First-principles data

a freestanding HfO2 membrane with (111) faces and 5 cation layers, derived from the cubic Fm-3m polymorph (surface loading of 4 H2O for every 44 Å² of each face) was studied in r2SCAN+rVV10 (remark: not checked against measurements; the film left that phase as it relaxed, and what it became depends on the search), where its mean Bader charge of the cations in cation layer 1, counted inward from the surface and averaged over the two faces equals 2.67 e, its mean Bader charge of the cations in cation layer 2, counted inward from the surface and averaged over the two faces equals 2.67 e and its mean Bader charge of the cations in cation layer 3, counted inward from the surface and averaged over the two faces equals 2.67 e.